Computed values

| crystal | system | theory | average vanadium–chlorine bond length [Å] | average V=O bond length [Å] | mean V–O(hydroxo) distance [Å] | average vanadium–water bond length [Å] | number of H-bonds donated to outer-shell waters | number of solute–outer water hydrogen bonds with the solute as acceptor |
|---|---|---|---|---|---|---|---|---|
| [VOCl(OH)(H2O)2](aq) | trigonal bipyramidal, doublet | B3LYP-D4/C-PCM with 12 explicit outer waters | 2.390 | 1.593 | 1.920 | 2.005 | 5 | 3 |